Calculations on Sc5 Y2 Zr1 in Pbam, orthorhombic with r2SCAN yield a mean Y Bader volume of 23.5 Å^3, a mean Sc Bader volume of 23.7 Å^3 and a mean Zr Bader volume of 47.7 Å^3.

Calculations on Al3 Hf1 Ni12 in P4/mmm, tetragonal with r2SCAN yield a second-order elastic constant C11 of 288 GPa, a second-order elastic constant C12 of 151 GPa, a second-order elastic constant C13 of 165 GPa, a second-order elastic constant C33 of 272 GPa, a second-order elastic constant C44 of 143 GPa and a second-order elastic constant C66 of 135 GPa.